Relaxed structures from a DFT study of Si on Al's site next to interstitial H in AlAs (F-43m)

They can include metastable forms, forms that only their symmetry keeps from distorting, and reference structures, such as a clean host or a free molecule. Many lattices were held, and may come from another functional. Learned potentials proposed many of the starting structures, and made any amorphous part.

A supercell with the defect (107 Al, 108 As, 1 H and 1 Si atoms), relaxed in r2SCAN:
217
Lattice="0 0 17.0359 0 17.0361 0 -17.0361 0 0" pbc="T T T"
Al -17.032 0.001 0.004
Al -5.679 0 0.008
Al -14.195 2.839 0.002
Al -8.524 2.845 0.003
Al -11.359 5.679 0.003
Al 0.001 5.676 0.001
Al -14.198 8.519 0
Al -8.517 8.517 0.001
Al -2.839 8.517 0
Al -11.356 11.357 0
Al -5.679 11.354 0.005
Al -14.196 14.197 -0.001
Al -8.513 14.193 -0.001
Al -2.841 14.198 0.003
As -15.612 1.417 1.424
As -9.939 1.419 1.418
As -4.26 1.423 1.421
As -12.776 4.258 1.424
As -7.099 4.26 1.42
As -1.421 4.258 1.42
As -15.618 7.098 1.418
As -9.935 7.098 1.421
As -4.26 7.097 1.419
As -12.777 9.938 1.42
As -7.098 9.932 1.424
As -1.419 9.938 1.417
As -15.617 12.777 1.419
As -9.937 12.778 1.42
As -4.259 12.777 1.422
As -12.776 15.617 1.419
As -7.102 15.618 1.421
As -1.417 15.618 1.42
Al -14.189 0.001 2.847
Al -8.519 0.002 2.842
Al -2.839 0 2.84
Al -11.356 2.839 2.843
Al -5.681 2.84 2.841
Al 0.002 2.839 2.841
Al -14.197 5.679 2.839
Al -8.518 5.677 2.844
Al -2.84 5.68 2.839
Al -11.357 8.517 2.84
Al -5.679 8.512 2.847
Al 0 8.519 2.839
Al -14.197 11.357 2.839
Al -8.516 11.357 2.841
Al -2.839 11.357 2.839
Al -11.358 14.197 2.839
Al -5.68 14.197 2.839
Al 0 14.196 2.84
As -12.766 1.418 4.269
As -7.1 1.422 4.261
As -1.422 1.421 4.261
As -15.612 4.258 4.259
As -9.936 4.256 4.263
As -4.261 4.262 4.257
As -12.776 7.096 4.26
As -7.095 7.088 4.27
As -1.42 7.099 4.258
As -15.616 9.938 4.259
As -9.937 9.937 4.259
As -4.26 9.942 4.26
As -12.778 12.777 4.258
As -7.098 12.779 4.261
As -1.422 12.777 4.261
As -15.617 15.617 4.26
As -9.941 15.618 4.257
As -4.26 15.615 4.257
Al -11.34 0.003 5.696
Al -5.678 -0.001 5.677
Al -0.002 0 5.68
Al -14.193 2.839 5.68
Al -8.517 2.839 5.691
Al -2.843 2.845 5.676
Al -17.033 5.679 5.677
Al -11.355 5.678 5.681
Al -5.681 5.66 5.697
Al -14.196 8.517 5.679
Al -8.518 8.514 5.68
Al -2.84 8.519 5.678
Al -11.358 11.355 5.678
Al -5.68 11.359 5.681
Al 0 11.357 5.68
Al -14.198 14.197 5.678
Al -8.524 14.2 5.675
Al -2.841 14.199 5.678
As -15.618 1.419 7.097
As -9.912 1.414 7.124
As -4.276 1.439 7.091
As -7.092 4.232 7.125
As -12.773 4.256 7.1
As -1.421 4.262 7.096
As -15.615 7.098 7.101
As -9.934 7.095 7.102
As -4.261 7.1 7.095
As -12.777 9.937 7.099
As -7.1 9.936 7.097
As -1.42 9.937 7.101
As -15.616 12.778 7.099
As -9.941 12.778 7.095
As -4.259 12.782 7.103
As -12.779 15.618 7.095
As -7.119 15.633 7.09
As -1.424 15.616 7.105
Al -14.194 0.002 8.517
Al -2.837 0.043 8.487
Al -17.033 2.845 8.512
Al -11.345 2.839 8.519
Al -14.192 5.677 8.518
Al -8.517 5.666 8.519
Al -2.844 5.681 8.512
Al -11.356 8.514 8.518
Al -5.681 8.516 8.517
Al 0.001 8.517 8.519
Al -14.195 11.357 8.519
Al -8.524 11.354 8.512
Al -2.836 11.359 8.522
Al -11.361 14.2 8.512
Al -5.721 14.195 8.488
Al -0.001 14.193 8.523
Al -8.453 0.041 8.583
Al -5.72 2.774 8.583
As -12.775 1.422 9.936
As -1.414 1.422 9.933
As -9.911 4.232 9.944
As -15.616 4.26 9.937
As -4.276 4.266 9.918
As -12.766 7.088 9.941
As -7.101 7.097 9.935
As -1.421 7.097 9.935
As -15.612 9.932 9.938
As -9.939 9.936 9.936
As -4.259 9.936 9.935
As -12.775 12.779 9.938
As -7.101 12.772 9.935
As -1.417 12.775 9.943
As -15.615 15.618 9.933
As -9.946 15.633 9.917
As -4.238 15.599 9.88
As -6.944 1.265 10.092
Al -8.453 2.774 11.316
Al -2.837 2.869 11.313
Al -8.548 14.195 11.315
Al -17.028 0 11.356
Al -11.359 -0.001 11.358
Al -14.194 2.84 11.355
Al -11.339 5.66 11.355
Al -5.679 5.68 11.357
Al -0.003 5.677 11.357
Al -14.189 8.512 11.356
Al -8.518 8.516 11.355
Al -2.839 8.517 11.357
Al -5.679 11.348 11.357
Al -17.031 11.354 11.357
Al -11.355 11.359 11.356
Al -14.197 14.197 11.356
Al -2.841 14.199 11.365
Si -5.307 16.665 11.729
H -4.414 15.772 12.623
As -15.614 1.423 12.776
As -9.945 1.439 12.76
As -4.241 1.478 12.795
As -12.779 4.262 12.775
As -7.118 4.266 12.76
As -1.428 4.254 12.777
As -15.617 7.098 12.776
As -9.941 7.1 12.775
As -4.26 7.098 12.776
As -12.776 9.942 12.776
As -7.101 9.936 12.777
As -1.419 9.937 12.776
As -15.614 12.776 12.776
As -9.933 12.782 12.777
As -4.264 12.766 12.772
As -12.778 15.615 12.776
As -7.156 15.599 12.798
As -1.409 15.621 12.771
Al -14.196 0 14.196
Al -8.549 0.043 14.199
Al -11.359 2.845 14.193
Al -0.002 2.835 14.199
Al -5.723 2.869 14.199
Al -14.197 5.68 14.196
Al -8.524 5.681 14.192
Al -2.841 5.681 14.195
Al -11.358 8.519 14.196
Al -5.679 8.517 14.197
Al 0 8.517 14.197
Al -14.197 11.357 14.197
Al -8.514 11.359 14.2
Al -2.84 11.354 14.196
Al -17.033 14.198 14.195
Al -11.358 14.199 14.195
Al -5.671 14.199 14.195
Al -2.842 17.028 14.194
As -12.774 1.421 15.614
As -7.103 1.422 15.622
As -1.417 1.413 15.619
As -15.616 4.258 15.615
As -9.94 4.262 15.615
As -4.259 4.254 15.608
As -12.778 7.099 15.616
As -7.101 7.097 15.615
As -1.418 7.096 15.617
As -15.619 9.938 15.617
As -9.935 9.937 15.616
As -4.259 9.937 15.617
As -12.775 12.777 15.614
As -7.093 12.775 15.619
As -1.423 12.781 15.613
As -15.616 15.618 15.618
As -9.931 15.616 15.612
As -4.264 15.621 15.626
Al -11.356 0 17.034
Al -2.837 2.835 17.033
Al -5.679 5.676 17.033
Al -0.002 11.36 17.034
